- Co4Si (space group I4/m), (101) surface, ending in half a plane of Si over Co: r2SCAN average surface stress (fxx + fyy)/2 (positive in tension) 1.7 N/m
- In2GaAs3 (space group I-4m2), (116) surface, ending in In2GaAs3 over In2GaAs3: r²SCAN+rVV10 average surface stress (fxx + fyy)/2 (positive in tension) 0.6 N/m
- Y6SbO12(0001) surface (space group No. 148), terminated by 3 O over 3 O and 3 Y: r2SCAN average surface stress (fxx + fyy)/2 (positive in tension) 2.0 N/m
- Pd4B(11-1) surface (space group No. 15), terminated by Pd over Pd, Pd and PdB: r2SCAN average surface stress (fxx + fyy)/2 (positive in tension) 1.6 N/m
- YCu2O4(110) surface (space group No. 88), terminated by a half layer of Y over O: r2SCAN average surface stress (fxx + fyy)/2 (positive in tension) 1.9 N/m
- Zr5CoSb3(10-10) surface (space group No. 193), terminated by Sb over Zr: r2SCAN average surface stress (fxx + fyy)/2 (positive in tension) 2.4 N/m
- Ta5B2P(001) surface (space group No. 140), terminated by a half layer of P over 2 Ta: r2SCAN average surface stress (fxx + fyy)/2 (positive in tension) 2.8 N/m
- Sc3SbSe2(13-3) surface (space group No. 15), terminated by Sc3SbSe2 over Sc3SbSe2: r2SCAN average surface stress (fxx + fyy)/2 (positive in tension) 1.4 N/m
- GdCuAs2 (space group P4/nmm), (100) surface, ending in GdCuAs2 over GdCuAs2: r2SCAN average surface stress (fxx + fyy)/2 (positive in tension) 0.1 N/m
- RbSb2 (space group C2/m), (20-1) surface, ending in Sb over Sb and Rb: r²SCAN+rVV10 average surface stress (fxx + fyy)/2 (positive in tension) 0.0 N/m
- YTiRuSi2(112) surface (space group No. 119), terminated by Si over YTiRu: r2SCAN average surface stress (fxx + fyy)/2 (positive in tension) 1.8 N/m
- tetragonal molybdenum monoboride(001) surface, terminated by B over Mo: r2SCAN average surface stress (fxx + fyy)/2 (positive in tension) 3.8 N/m